{"formula": "C15 Al2Yb", "xc": "HISS", "DOS within ~0.4 eV of EF [states/eV per atom]": 0.412}
{"formula": "tetragonal ordered ZrIn0.5Al0.5", "sg": "I-4m2, #119", "xc": "PBEsol", "DOS within ~0.4 eV of EF [states/eV per atom]": 0.639}
{"formula": "triclinic Ba5Bi2P", "sg": "P-1, #2", "xc": "MS-PBEl", "DOS within ~0.4 eV of EF [states/eV per atom]": 0.566}
{"formula": "orthorhombic PtRhY", "sg": "Imma, #74", "xc": "rev-vdW-DF2", "DOS within ~0.4 eV of EF [states/eV per atom]": 0.754}
{"formula": "tetragonal GaGeMn", "sg": "P4/nmm, #129", "xc": "HISS", "DOS within ~0.4 eV of EF [states/eV per atom]": 0.250, "spin polarization near EF [%]": 3.84, "maximum spin magnetic moment on a single atom [μB]": 4.312, "measured": "ordered moment = 1.66 μB (Cu2Sb type, for Mn, M(I) site)"}
{"formula": "La3FeAl3Si2", "sg": "P31m", "xc": "HSE06", "DOS within ~0.4 eV of EF [states/eV per atom]": 0.373}
{"formula": "rhombohedral ordered SrMg0.5Zn0.5", "sg": "R3m, #160", "xc": "r2SCAN", "DOS within ~0.4 eV of EF [states/eV per atom]": 0.891}
{"formula": "TiW7", "sg": "Im-3m", "case": "Zr substituting for Ti, 1 in 4", "xc": "PBEsol", "DOS within ~0.4 eV of EF [states/eV per atom]": 0.440}
{"formula": "MoPt2-type Pt2W", "case": "substitutional Pb impurity at the W site, 1 in 9", "xc": "r²SCAN+rVV10", "DOS within ~0.4 eV of EF [states/eV per atom]": 0.489}
{"formula": "tetragonal Ca2CuGe3Ni4", "sg": "P-4m2, #115", "xc": "PBEsol", "DOS within ~0.4 eV of EF [states/eV per atom]": 0.640}
{"formula": "tetragonal HfNbZn2", "sg": "P4/mmm, #123", "case": "substitutional Ta impurity at the Hf site, 1 in 8", "xc": "LDA", "DOS within ~0.4 eV of EF [states/eV per atom]": 0.647}
{"formula": "tetragonal GaPt12Y3", "sg": "P4/mmm, #123", "case": "neutral Pt monovacancy (site 1 of 5), 32-atom cell", "xc": "optPBE-vdW", "DOS within ~0.4 eV of EF [states/eV per atom]": 0.608}
{"formula": "trigonal C4Hf3Ti2W3", "sg": "P3m1, #156", "case": "neutral native C interstitial, 48-atom cell", "xc": "r2SCAN", "remark": "doubtful: the cells may differ in a second way, such as a distortion that only some of them made, so their differences needn't come from the stated change", "DOS within ~0.4 eV of EF [states/eV per atom]": 0.624}
{"formula": "monoclinic ordered Sn0.5Ge0.4Si0.1", "sg": "Cm, #8", "case": "neutral Sn monovacancy (site 5 of 5), 30-atom cell", "xc": "PBEsol", "DOS within ~0.4 eV of EF [states/eV per atom]": 0.316}
{"formula": "rhombohedral Ir3Mg2Ta2", "sg": "R-3m, #166", "case": "substitutional Ru impurity at the Ir site (11-fold site), 1 in 12", "xc": "PBEsol", "DOS within ~0.4 eV of EF [states/eV per atom]": 0.394}
{"formula": "ScNi4Cu", "sg": "F-43m", "case": "neutral Sc vacancy, 24-atom cell", "xc": "MS2", "DOS within ~0.4 eV of EF [states/eV per atom]": 0.940}
{"formula": "trigonal CNb2", "sg": "P-3m1, #164", "case": "substitutional Mg impurity at the Nb site, 1 in 18", "xc": "PBEsol", "DOS within ~0.4 eV of EF [states/eV per atom]": 0.516}
{"formula": "L11 AgPd", "sg": "R-3m, #166", "case": "neutral Ag monovacancy, 32-atom cell", "xc": "LDA", "DOS within ~0.4 eV of EF [states/eV per atom]": 0.564}
{"formula": "tetragonal BiCu2LaO2Te2", "sg": "P4mm, #99", "case": "substitutional Mg impurity at the Bi site, 1 in 4", "xc": "PBEsol", "DOS within ~0.4 eV of EF [states/eV per atom]": 0.169}
{"formula": "NbAuAl", "sg": "I4mm", "case": "neutral Nb vacancy, 27-atom cell", "xc": "TM", "DOS within ~0.4 eV of EF [states/eV per atom]": 0.448}
{"formula": "tetragonal ordered YCu4Al1.5Ga0.5", "sg": "P-4m2, #115", "xc": "PBEsol", "DOS within ~0.4 eV of EF [states/eV per atom]": 0.354, "energy relative to the composition-weighted average of YCu4Al2 and YCu4Ga2 in their I4/mmm forms [meV/atom]": -4.073}
{"formula": "purple plague (Al2Au)", "sg": "Fm-3m, #225", "xc": "WC", "DOS within ~0.4 eV of EF [states/eV per atom]": 0.300}
{"formula": "La2Pd3CuAl4", "sg": "P-4m2", "xc": "PBEsol", "DOS within ~0.4 eV of EF [states/eV per atom]": 0.730}
{"formula": "orthorhombic Au4Mg4Sr3", "sg": "Immm, #71", "case": "neutral Sr monovacancy (14-fold site), 33-atom cell", "xc": "r2SCAN", "DOS within ~0.4 eV of EF [states/eV per atom]": 0.431}